Calculated properties

Task: estimate the r²SCAN+rVV10 with HSE06 band edges result for Ar(110) on a Bi$_4$Si$_3$O$_{12}$(110) substrate.
Answer: valence offset (film less substrate) -3.85 eV and conduction offset (film less substrate) 1.72 eV

Task: estimate the r²SCAN+rVV10 with HSE06 band edges result for Li$_2$S(110) on a LaGaO$_3$(100) substrate.
Answer: valence offset (film less substrate) 1.87 eV and conduction offset (film less substrate) 0.691 eV

Q: What does r²SCAN+rVV10 with HSE06 band edges give for HfS$_2$(0001) on a Cu$_2$HgSiTe$_4$(001) substrate?
A: The valence offset (film less substrate) is -1.37 eV and the conduction offset (film less substrate) is -0.220 eV.

Task: estimate the r²SCAN+rVV10 with HSE06 band edges result for CaO$_2$H$_2$(0001) on a GaGeTe(0001) substrate.
Answer: valence offset (film less substrate) -1.38 eV and conduction offset (film less substrate) 3.96 eV

Task: estimate the r²SCAN+rVV10 with HSE06 band edges result for t-HfO$_2$(101) on a Hf$_2$N$_2$S(0001) substrate.
Answer: valence offset (film less substrate) -2.15 eV and conduction offset (film less substrate) 2.41 eV

Q: What does r²SCAN+rVV10 with HSE06 band edges give for SrZn$_2$As$_2$(10$\bar{1}$1) on a tetragonal BaTiO$_3$(100) substrate?
A: The valence offset (film less substrate) is 3.29 eV and the conduction offset (film less substrate) is 1.09 eV.

Task: estimate the r²SCAN+rVV10 with HSE06 band edges result for GaF$_3$(0001) on a CdTe(111)A substrate, fit 2.
Answer: valence offset (film less substrate) -5.86 eV and conduction offset (film less substrate) 0.607 eV

Task: estimate the r²SCAN+rVV10 with HSE06 band edges result for CaF$_2$(110) on an orthorhombic CaSnO$_3$(010) substrate, fit 2.
Answer: valence offset (film less substrate) -2.54 eV and conduction offset (film less substrate) 2.74 eV

Task: estimate the r²SCAN+rVV10 with HSE06 band edges result for BAs(111)B on a ZrSiO$_4$(100) substrate.
Answer: valence offset (film less substrate) 4.89 eV and conduction offset (film less substrate) 0.154 eV

Q: What does r²SCAN+rVV10 with HSE06 band edges give for DyCl$_3$(001) on a ZnSe(100) substrate (remark: 4f levels left out)?
A: The valence offset (film less substrate) is -3.15 eV and the conduction offset (film less substrate) is -0.707 eV.

Q: What does r²SCAN+rVV10 with HSE06 band edges give for CaO(100) on a ScTaO$_4$(11$\bar{1}$) substrate?
A: The valence offset (film less substrate) is 0.856 eV and the conduction offset (film less substrate) is 0.375 eV.

Task: estimate the r²SCAN+rVV10 with HSE06 band edges result for ScF$_3$(100) on a LiF(100) substrate.
Answer: valence offset (film less substrate) -2.83 eV and conduction offset (film less substrate) -5.88 eV

Q: What does r²SCAN+rVV10 with HSE06 band edges give for KTaO$_3$(110) on an AgAlO$_2$(10$\bar{1}$0) substrate?
A: The valence offset (film less substrate) is -2.37 eV and the conduction offset (film less substrate) is -1.82 eV.

Task: estimate the r²SCAN+rVV10 with HSE06 band edges result for InGaZnO$_4$(11$\bar{2}$0) on a TiO$_2$(101) [P4$_2$/mnm] substrate.
Answer: valence offset (film less substrate) -0.272 eV and conduction offset (film less substrate) -0.660 eV

Q: What does r²SCAN+rVV10 with HSE06 band edges give for P4mm BaTiO3(110) on I4/mmm Bi2O2Se(103)?
A: The valence offset (film less substrate) is -1.69 eV and the conduction offset (film less substrate) is 0.650 eV.

Q: What does r²SCAN+rVV10 with HSE06 band edges give for tetragonal BaTiO$_3$(100) on a MgSe$_2$(100) substrate?
A: The valence offset (film less substrate) is -2.01 eV and the conduction offset (film less substrate) is -1.39 eV.

Task: estimate the r²SCAN+rVV10 with HSE06 band edges result for hexagonal MoS$_2$(0001) on an AgAlTe$_2$(103) substrate.
Answer: valence offset (film less substrate) -0.320 eV and conduction offset (film less substrate) -0.836 eV

Task: estimate the r²SCAN+rVV10 with HSE06 band edges result for C2/c Ta2O5(110) on P-4m2 AlInP2(100) [zincblende (110)].
Answer: valence offset (film less substrate) -3.45 eV and conduction offset (film less substrate) -0.950 eV

Q: What does r²SCAN+rVV10 with HSE06 band edges give for P-3m1 MgCl2(0001) on Immm K2PtS2(011)?
A: The valence offset (film less substrate) is -5.30 eV and the conduction offset (film less substrate) is -0.706 eV.

Q: What does r²SCAN+rVV10 with HSE06 band edges give for ZnTe(110) on a CuCrO$_2$(1$\bar{1}$02) substrate, fit 2?
A: The valence offset (film less substrate) is 0.762 eV and the conduction offset (film less substrate) is -0.465 eV.

Task: estimate the r²SCAN+rVV10 with HSE06 band edges result for BaO(100) on a Ga$_2$AsP(001) [zincblende (100)] substrate.
Answer: valence offset (film less substrate) -2.05 eV and conduction offset (film less substrate) -0.580 eV

Q: What does r²SCAN+rVV10 with HSE06 band edges give for CuBr(110) on a ZnAl$_2$O$_4$(110) substrate?
A: The valence offset (film less substrate) is 2.91 eV and the conduction offset (film less substrate) is -0.945 eV.

Q: What does r²SCAN+rVV10 with HSE06 band edges give for ZnO(0001)A on a CeO$_2$(111) substrate?
A: The valence offset (film less substrate) is 0.457 eV and the conduction offset (film less substrate) is -0.499 eV.

Task: estimate the r²SCAN+rVV10 with HSE06 band edges result for ZnTe(110) on a MgAl$_2$C$_2$(0001) substrate.
Answer: valence offset (film less substrate) -0.0682 eV and conduction offset (film less substrate) -0.560 eV